Simulation summary

alpha-Al2O3 in R-3c, Mg on Al's site next to Mg on Al's site, charge +1, spin 3/2, about C1 symmetry, nucleus: O with 4 Al at 1.87 to 2.04 Å, 2.49 Å from the atom with the most spin | r2SCAN on HSE06 geometries (remark: the ground state is unsure; in a test radical the isotropic part was over 25% off the all-electron value) | isotropic part of the ¹⁷O hyperfine tensor -8.44 MHz | anisotropic ¹⁷O hyperfine coupling constant b (A∥ = a + 2b) -9.68 MHz
HfZrO4 in Pc, C on O's site next to Y on Zr's site, polar orthorhombic phase, Hf and Zr in alternate (001) planes, charge +2, at a 4-fold site of O, C1 symmetry | r²SCAN | ⟨d(C–O)⟩ over 2 O neighbors of the defect C 1.393 Å | net μ_spin 1 Bohr magnetons
cleavage of the Si–N bond of the silicon nitride cluster model SiF₃-NHSi(NH₂)₃ by HF in aqueous solution, 3 added explicit waters, c(etchant) = 1 mol/L, along the associative path | PBE0-D3(BJ)/SMD//B3LYP-D4 (remark: this method missed its lab check; another path, with a much lower barrier, may be taken instead; ωB97M-V's Si-N barriers are far below those from measured etch rates) | ΔG‡(25 °C, largest rise from reactants or any earlier minimum) 44.6 kJ/mol | log10 k (Eyring, per bond, k in s⁻¹, 25 °C, 1 M etchant) 5.0
non-crystalline In-Ga oxide of metal composition In:Ga = 2:1, Ga atom (bonded to 4 O; 3.27 Å from the defect) at an O vacancy holding one H (charge -1; as H on metal; the missing O was bonded to 3 In and 1 Ga; nearest metals In at 1.9 Å, Ga at 2.1 Å, In at 2.1 Å, In at 2.6 Å and In at 3.3 Å) | LAK on r2SCAN geometries (remark: such values missed their lab check; a learned potential made the glass; the structure isn't a minimum in HSE06; it may ionize in a larger cell; metals trap two of the electrons, and in HSE06 such forms are almost never as stable as charge +1) | ⁷¹Ga quadrupole coupling C_Q (eQV_zz/h) 15.5 MHz
gas-phase protolysis Pt(CH3)3Cp + HCOOH → Pt(HCOO)(CH3)3 + CpH | transition-state theory with Eckart tunneling on PBE0-D3(BJ)//ωB97X-D3(BJ) (remark: the same calculation in ωB97M-V missed its lab check on rates; part of the path wasn't followed, so the barrier may be higher) | log10 of the high-pressure-limit rate constant (cm³ molecule⁻¹ s⁻¹) at 100 °C -24.0 | log10 of the high-pressure-limit rate constant (cm³ molecule⁻¹ s⁻¹) at 200 °C -22.2 | log10 of the high-pressure-limit rate constant (cm³ molecule⁻¹ s⁻¹) at 300 °C -20.9 | log10 of the high-pressure-limit rate constant (cm³ molecule⁻¹ s⁻¹) at 400 °C -20.0
Al–F bond cleavage in surface-bound Al(CH₃CH(CH₂)CH₃)2F, giving adsorbed Al(CH₃CH(CH₂)CH₃)2 and adsorbed F, on Al-terminated D023 ZrAl₃(110) | harmonic transition-state theory on rev-vdW-DF2 (remark: this method missed its lab check on barriers) | lg(k_fwd/s⁻¹) at 200 °C 9.0 | lg(k_fwd/s⁻¹) at 300 °C 9.7 | lg(k_fwd/s⁻¹) at 400 °C 10.2 | log10(k_rev/s⁻¹) at 300 °C, per site at unit coverages 10.6 | log10 of the fraction of gas-phase collisions with the surface that lead to reaction at 300 °C 0.0
O migration at Ru(101̄0) (toward the bulk), most weakly bound atom of a 4.3 atoms/nm² O adlayer (3 per cell), the rest remaining adsorbed, from its most stable subsurface site within 2.15 Å of the surface to its most stable site at a depth of 2.15–4.3 Å | RPBE on rescaled rev-vdW-DF2 geometries (remark: not checked against measurements; not the effective barrier, as the route passes a lower minimum that would trap the atom) | energy of the saddle point relative to the starting site, without zero-point energy 1.85 eV
hydroxylated monoclinic HfO2(001), with 7.6 bridging OH per nm², reaction O-H* + O-SiH(NMe2)2* → (O)2SiH(NMe2)* + HNMe2 (later ligand exchange; following O-H* + SiH(NMe2)3 → O-SiH(NMe2)2* + HNMe2; the grafted Si is bonded to one O of the surface), 1.06 nm² cell | transition-state theory on r2SCAN+rVV10 (remark: this method missed its lab check on barriers; a higher saddle may lie on the way; a lower path may exist; the products lie above the transition state) | decadic logarithm of the unimolecular rate constant in s⁻¹ for barrier crossing at 100 °C 0.8 | decadic logarithm of the unimolecular rate constant in s⁻¹ for barrier crossing at 200 °C 3.3 | decadic logarithm of the unimolecular rate constant in s⁻¹ for barrier crossing at 300 °C 4.9 | decadic logarithm of the unimolecular rate constant in s⁻¹ for barrier crossing at 400 °C 6.0
Si dangling bond (backed by three O) with P in place of the Si near the interface of SiO2 on Si0.75Ge0.25(001) strained to Si, 3.6 Å from interface 2 on the amorphous SiO₂ side | HSE06 (remark: one site in one model) | net spin polarization N↑ − N↓ in charge state 0 0.00 Bohr magnetons | P–O bond length, the shortest bond of the P atom, in charge state 0 1.617 Å | IAO charge of the P atom, charge state 0 1.31 e
zinc-blende GaAs in F-43m, Mg on Ga's site next to interstitial H, net spin 1 μB at charge -1 and 0 μB at charge -2, in a metastable form at charge -1 | HSE06 (remark: one charge is never the lowest (negative U); the pair isn't bound at some charges; depends on the cell's size; such barriers missed their lab check, and real ones can be far lower) | E_b,n (classical, CC diagram, q = -1 before capture) 0.60 eV
IGZO in P2/m, monoclinic, V_{In}–Hf_{In}, Ga and Zn ordered in rows, charge -1, spin 1/2, on the In site with 6 O at a mean 2.19 Å and the In site with 6 O at a mean 2.19 Å, about C1 symmetry, nucleus: In with 6 O at 2.11 to 2.26 Å, 3.99 Å from the atom with the most spin | PBEsol on HSE06 geometries | site spin magnetisation (Voronoi-cell integration) 0.000 electrons
a free-standing (0001) film of 7 cation layers cut from wurtzite (P63mc) GaN, 2×2 cell, with 3 × (OH⁻ added on the positive face and H⁺ added on the negative face), doped with 1 Sc for Ga per 35 Å² cell, dopants in the outermost cation layer at the polarization's positive face | r2SCAN on r2SCAN+rVV10 geometries (remark: the same calculation in r2SCAN+rVV10 missed its lab check) | energy of segregation from the centre of the film (negative if favourable) -2.001 eV per Sc
ZB indium phosphide, P_{In}–O_{P}, charge +1, atom: In with 1 O at 2.17 Å and 3 P at 2.55 to 2.58 Å, 2.2 Å from the defect | r²SCAN | net Bader charge on In in the ground state 1.02 e | shift in the QTAIM atomic charge of In from its value in the defect-free crystal 0.20 e
polar orthorhombic (Pca21) Hf0.5Zr0.5O2 with Gd on 6.25% of the cation sites, Ge on 3.12% of the cation sites and compensating vacancies on 1.56% of the O sites, stress-free, one quasi-random Zr15Hf14Gd2GeO63 cell, single domain, axis 1 the long one and 3 along the polarization as counted from fluorite | GGA-PBEsol (remark: not checked against measurements) | stiffness coefficient C11 312 GPa | stiffness coefficient C22 370 GPa | stiffness coefficient C33 367 GPa | stiffness coefficient C23 125 GPa | stiffness coefficient C13 103 GPa | stiffness coefficient C12 131 GPa
SiHCl2 adsorbed on Si-terminated PtSi(011) (axes b < a < c) precovered with 17.7 Pt per nm², 1.58 nm² cell | rev-vdW-DF2 (remark: an adsorbed state may be short-lived) | sum of net atomic Bader charges over the adsorbate 0.47 e | ΔWF on adsorption -0.07 eV | upper end of the adsorbate's harmonic vibrational spectrum 2143 cm-1
the aqueous oxidation of the Si-Si bond of Si(SiH3)3-SiH3 (a cluster model of silicon) by peracetic acid with HF, 3 further explicit waters, etchant at 1 mol/L, its parts already together, multistep oxidation | ωB97M-V/C-PCM//B3LYP-D4 (remark: this method missed its lab check; the change with temperature is unreliable) | log10(k_Eyring/s⁻¹) per bond at 80 °C with 1 mol/L pre-associated etchant -7.6
thermal ALD of Pt on Pt(111) from Pt(CH2CHCH2)2, then O3, doses: 10 Pa for 2 s then 100 Pa for 10 s, with 5 s purges | a mean-field microkinetic model on optB88-vdW//rev-vdW-DF2 (worse than guessing on published processes) (remark: this model missed its lab check; the precursor already loosens a ligand as it lands; the model has no sink for the precursor's carbon, so any that stays limits growth; saturation is unsure, as dense layers rebuild the surface; unlimited, CVD-like growth from an endless supply of gas, with solid C favoured) | net growth per cycle (GPC) of Pt at 100 °C 88 atoms/nm² | net growth per cycle (GPC) of Pt at 200 °C 600 atoms/nm² | net growth per cycle (GPC) of Pt at 400 °C 80 atoms/nm²
[Bi(C₂H₃N₃)₂(H₂O)₆]³⁺ dissolved in water, square antiprismatic, singlet, ligand bound by 2 ring N, protonated at ring N ×2; ligand, in any protonation state: 1,2,4-triazole | B3LYP-D4/C-PCM with no outer waters | shortest bond length from Bi to the ligand's ring N 2.475 Å | longest bond length from Bi to the ligand's ring N 2.483 Å | shortest Bi–O_w bond distance 2.492 Å | length of the longest bismuth–water bond 2.606 Å
tetragonal perovskite barium titanate, point defect Ag_{Ti} | HSE06 (remark: the perfect host is probably unstable at 0 K) | shortest Ag–O separation, defect charge +1 1.95 Å | Δr(Ag) from the lattice site, q = +1 0.20 Å | shortest Ag–O separation, defect charge 0 2.00 Å | Δr(Ag) from the lattice site, q = 0 0.11 Å | shortest Ag–O separation, defect charge -1 2.01 Å | Δr(Ag) from the lattice site, q = -1 0.13 Å
gas-phase dissociation CoCl2(thf)⁺ → CoCl2 + THF⁺, thf: tetrahydrofuran | ωB97M-V//ωB97X-D3(BJ) (remark: not checked against measurements) | ΔE_diss(0 K) 1.23 eV
interstitial oxygen near the interface between amorphous Al₂O₃ and the underlying amorphous InGa₃Zn₂O₈, 2.9 Å into the amorphous Al2O3 from interface 2, bonded to 4 Al at charge +2, bonded to 3 Al at charge -2, Fermi level at the VBM of amorphous InGa3Zn2O8, against O2 molecules | HSE06 (remark: one site in one model; the defect moves or rebonds away from this site; its depth differs with its charge; not checked against measurements) | ΔH_f (q = -1) 3.15 eV
(1̄11)-oriented monoclinic ZrO₂ after surface hydroxylation (4.5 × 10¹⁴ OH/cm² in bridging sites), surface O atom (bonded to H and Zr, and to P of the adsorbate; 0.5 Å above the adsorbate-free surface's top heavy atom) beside reacted PCl3 (split into ClP (on O) and 2 × Cl (on Zr)), surface concentration Γ = 0.75 nm⁻² | PBEsol ΔSCF on r2SCAN+rVV10 geometries (remark: its lab check passed, but had no case like this; other products may be lower) | O 1s binding energy (referenced to the vacuum level of the adsorbate-free surface, calibrated to one measured line) 537.71 eV | O 1s core-level shift with respect to the substrate line 2.88 eV
non-crystalline Ga-Zn oxide of metal composition Ga:Zn = 1:1, Zn atom (bonded to 4 O and 1 H; to 4 O without the defect; 1.79 Å from the defect) at interstitial H (charge -1; as H on metal; nearest metals Zn at 1.6 Å, Zn at 1.8 Å, Ga at 3.1 Å, Ga at 3.1 Å and Zn at 3.3 Å) | r²SCAN (remark: not checked against measurements; a learned potential made the glass; usually not the lowest form at this charge; without the cell's charged background, about 0.2 eV higher per unit of positive charge; with the core hole its sign may differ) | initial-state Zn 1s core-level binding energy shift relative to the Zn average in the defect-free film -0.14 eV | Zn 1s binding energy shift without final-state effects, relative to the same atom in the absence of the defect 0.09 eV
amorphous In-Zn oxide (In:Zn = 1:2), Zn atom (bonded to 4 O; 2.50 Å from the defect) at interstitial H (charge +1; as a hydroxyl; nearest metals Zn at 2.3 Å, Zn at 2.5 Å, Zn at 2.5 Å, In at 2.6 Å and Zn at 2.7 Å) | LAK on r2SCAN geometries (remark: such values missed their lab check; a learned potential made the glass) | QCC C_Q for Zn-67 28.1 MHz
short-circuited W(110)/Hf₀.₅Zr₀.₅O₂(001)/W(110) capacitor with a polar Pca2_1 film, thickness: 8 cation planes, alloy: ordered, electrodes: bcc W strained to the film, model: abrupt, single-domain, P reference: cubic fluorite, top interface: 100% Al on the outermost cation sites and 1/2 O removed per site, P direction: bottom to top | PBEsol on r2SCAN+rVV10 geometries (remark: the same calculation in HSE06 missed its lab check) | electron Schottky barrier height with polarization pointing toward the interface 1.40 eV
amorphous In-Ga-Zn oxide (In:Ga:Zn = 1:4:1), O atom (bonded to 3 Ga; 3.48 Å from the defect) at interstitial H (charge -1; as a hydroxyl; nearest metals Ga at 2.4 Å, Ga at 2.5 Å, In at 2.5 Å, Ga at 3.3 Å and Ga at 3.5 Å) | LAK on r2SCAN geometries (remark: such values missed their lab check; a learned potential made the glass; the structure isn't a minimum in HSE06; metals trap two of the electrons, and in HSE06 such forms are almost never as stable as charge +1; includes a lasting rearrangement of the glass) | ¹⁷O C_Q 6.02 MHz
amorphous-phase Nb₂O₅, one H2O molecule, lowest-energy interstitial site of one cell, centre 1.66 Å from the nearest pristine host atom, shortest contact with the host H···O 1.54 Å, static configuration | r2SCAN+rVV10 (remark: a learned potential made the glass; bonds of the glass change; for the intact gas, which may also react with the glass; counted from a lower form of the glass) | highest harmonic vibrational wavenumber of the guest in the rigid glass 3660 cm-1 | 2nd highest harmonic vibrational wavenumber of the guest in the rigid glass 2720 cm-1 | 3rd largest harmonic wavenumber of the guest species with the host immobilized 1570 cm-1 | rigid-host harmonic frequency ω of guest mode 4 (in descending order of frequency) 910 cm-1 | rigid-host harmonic frequency ω of guest mode 5 (in descending order of frequency) 800 cm-1 | rigid-host harmonic frequency ω of guest mode 6 (in descending order of frequency) 520 cm-1
Al/Al(111), single adatom at a B-type step with alternating Al and Co edge atoms | transition-state theory on r2SCAN+rVV10 with PBEsol's prefactor (remark: this method missed its lab check on barriers; the adatom is metastable, as it's lower once it enters or rearranges the surface; the slab's magnetism may be an artefact; the clean slab's structure differs between functionals; the added element's arrangement is assumed; the prefactor is assumed, and may be tenfold off; only a scale, as the barrier is under 3 kT) | rate constant k(400 °C) per path for terrace hops 3.3e+11 s⁻¹
otherwise H-covered Ge(110), band of the scissor of AsH2 bonded to Ge (one mode per cell) at the reacting site after the step AsH3(g) → AsH2* + H* (at two bonded surface atoms (bare Ge and bare Ge)), 1.4 nm² cell | rev-vdW-DF2 (remark: not checked against measurements; the product may have lower forms) | IR band intensity per simulation cell (electric field along the surface normal) 0.0 km/mol
surface reaction HCOOH_ads → HCOO_ads + H_ads on Mo(110) with 2.9 × 10¹⁴ cm⁻² of preadsorbed (CH₃)₃CN, surface cell area 1.75 nm² | r2SCAN+rVV10//rev-vdW-DF2 (remark: the same calculation in rev-vdW-DF2 missed its lab check on clean surfaces' barriers; the clean surface's cell may differ in width) | transition-state energy relative to that on the clean surface, both referenced to the gas phase 0.20 eV
Cu_Ga with added H near the a-SiO₂/a-InGaZnO₄ interface, 2.8 Å from interface 1 on the amorphous InGaZnO₄ side | HSE06 (remark: one site in one model) | net spin polarization N↑ − N↓ in charge state +1 2 Bohr magnetons | largest Hirshfeld-projected spin on any one atom, an Cu atom, charge state +1 1.04 Bohr magnetons
β-Si₃N₄ (0001) surface with NH₂ and NH densities of 6.0 and 6.0 nm⁻², respectively, reaction N-Si(SiCl3)Cl2* + N2H4 → N-Si(SiCl3)Cl(NHNH2)* + HCl (co-reactant's ligand exchange; following N-H* + Si2Cl6 → N-Si(SiCl3)Cl2* + HCl; the grafted Si is bonded to one NH of the surface; SiCl3 = trichlorosilyl), 1.50 nm² surface cell | transition-state theory on rev-vdW-DF2//r2SCAN+rVV10 (remark: r2SCAN+rVV10 missed its lab check on barriers; a higher saddle may lie on the way; the products lie above the transition state) | log10(k/s⁻¹) from the adsorbed state at 300 °C 6.6 | log10(k/s⁻¹) from the adsorbed state at 400 °C 7.7